Calculated properties

At the r2SCAN level, vacancy-assisted Mo migration in cubic OsAl [Pm-3m] (Mo substituting for Os together with an Os vacancy as the initial state, whose lowest-energy solute-vacancy complex places Mo on an Al site) shows a Q_Bader(Mo), lowest-energy state of 0.75 e, a m_Mo, lowest-energy state of 0 Bohr magnetons, a relaxation volume in the lowest-energy state of 2.8 Å³, a shortest Mo–Os interatomic distance in the most stable configuration of 2.53 Å and a shortest Mo–Al interatomic distance in the most stable configuration of 2.71 Å. According to r2SCAN ΔSCF, a Zn atom (neighbours O at 1.90, 1.96, 1.96 and 2.01 Å; nearest metal Zn at 2.59 Å; 3.76 Å from the defect) at an O vacancy (charge +2; the missing O was bonded to 1 Ga and 2 Zn; nearest metals Ga at 2.4 Å, Zn at 2.7 Å, Zn at 2.7 Å, Zn at 2.7 Å and Zn at 2.8 Å) in amorphous Ga-Zn-O with Ga:Zn = 1:5 (remark: not checked against measurements; a learned potential made the glass; without the cell's charged background, about 0.2 eV higher per unit of positive charge) has a Zn 2p core-level binding energy shift relative to the Zn average in the defect-free film of 0.31 eV. According to DD-PBE0 on HSE06 geometries, Rh replacing Al in α-Al2O3 [R-3c] (charge +2, spin 1, about C1 symmetry, nucleus: O with 4 Al at 1.85 to 2.02 Å, 3.48 Å from the atom with the most spin, mean of 2 alike) has a ¹⁷O A_iso of -1.82 MHz, an anisotropic ¹⁷O hyperfine coupling constant b (A∥ = a + 2b) of -1.73 MHz, a ¹⁷O quadrupolar coupling constant CQ of 2.17 MHz and a net unpaired spin inside the atomic Voronoi polyhedron of 0.016 electrons. At the rev-vdW-DF2 level, NH2 adsorbed on bare Nb(110) (coverage 0.81 per nm², intact) (remark: the same calculation in r2SCAN+rVV10 missed its lab check) shows an adsorption energy (negative if bound) of -3.92 eV. According to HSE06 ΔSCF on r2SCAN+rVV10 geometries, a Cl atom (bonded to Si of the surface) of reacted Cl2 (split into Cl (on Ge) and Cl (on Si)) on Si0.5Ge0.5(100) with Si–OH and Ge–H on every dimer, alternating sides along the dimer row (0.82 nm⁻² coverage) (remark: one random arrangement of the alloy; other products may be lower) has a Cl 2p3/2 core ionization energy (relative to the vacuum level of the surface with no adsorbate, calibrated using one experimental peak) of 203.67 eV. According to HSE06, N on O's site near the interface of amorphous SiO2 on amorphous InGaZnO4 (1.3 Å into the amorphous InGaZnO4 from interface 1, at a site bonded to 1 Ga + 2 In) (remark: one site in one model; a metastable level; not converged with the cell's size; this method missed its lab check; includes rebonding) has a vertical defect level above the valence band edge of amorphous InGaZnO4, charge state 0 to +1 of -0.14 eV, an E_relax after vertical transition (0 → +1) of 1.41 eV and a mass-weighted structural difference between the equilibrium geometries in charge states +1 and 0 of 11.9 amu^½ Å. According to r2SCAN, a Si vacancy near the interface of Al2O3 on 4H-SiC(0001) (3.3 Å into the 4H-SiC from interface 1, the Si face, (0001), of 4H-SiC against Al2O3, at a site bonded to 4 C) (remark: one site in one model; one charge is only metastable; the same calculation in HSE06 missed its lab check) has a trap energy ET − EV for the -3/-4 transition, with EV of 4H-SiC of 2.90 eV. According to r2SCAN, near-interface V_O in a ZrO2/SiO2/Si(001) heterostructure (d = 0.8 Å into a-SiO2 from the second SiO2–ZrO2 interface (#3), site coordinated by 1 Si and 2 Zr) (remark: one site in one model; a metastable level in HSE06; not converged with the cell's size; the same calculation in HSE06 missed its lab check) has a defect level (+2/+1) above EV of silicon of 0.10 eV. According to rev-vdW-DF2, the band of the C-C stretch of CH bonded to two C and Ru (mixed with the C-C stretch of CH2 bonded to two C; bend of CH bonded to two C and Ru; the higher in wavenumber of 2 such; 2 modes per cell) at the reacting site after the step Ru(EtCp)2 → C14H17Ru* + H* (Ru(EtCp)2 dissociates at a C-H bond of an ethyl's CH3) on adsorbate-free Ir(111) (computational cell 1.0 nm² in area) (remark: such values missed their lab check in r2SCAN+rVV10; the product may have lower forms) has an intensity-weighted harmonic frequency ΣI_iω_i/ΣI_i of 1457 cm-1. At the r2SCAN level, strontium-doped Hf0.75Zr0.25O2 in the polar Pca2_1 phase, Sr on 3.12% of cation sites with compensating V_O on 1.56% of O sites (σ = 0, one Hf23Zr8SrO63 SQS supercell, coherent polarization reversal with polar/spacer layer exchange) (remark: not checked against measurements; another path to the same state is lower) shows a polarization switching barrier of 71.9 meV per formula unit. At the PBE0-D3(BJ) on r2SCAN+rVV10 geometries level, the reaction Si-O + NH3 → Si-NH2 + H-O of one molecule with one Si-O bond in densified amorphous SiO2 (at one 1.62 Å bond picked as typical, with the attacked Si bonded to 4 O, and the leaving O to 2 Si at an angle of 137° to the bond) (remark: the same calculation in r2SCAN+rVV10 missed its lab check on reaction energies; the glass is a bond-switching model; other bonds change too; the attacked bond doesn't fully break) shows a product-state energy with the free molecule plus empty glass as the zero of energy (negative = more stable) of 1.45 eV. At the binary-encounter-Bethe (BEB) theory on G0W0 levels//ωB97X-D3(BJ) level, gaseous NClBr2 (name: dibromochloroamine) (remark: not checked against measurements) shows a total electron-impact ionization cross section at 100 eV of 12.9 Å², a total electron-impact ionization cross section at 200 eV of 9.88 Å², a total electron-impact ionization cross section at 500 eV of 5.62 Å² and a total electron-impact ionization cross section at 1000 eV of 3.36 Å².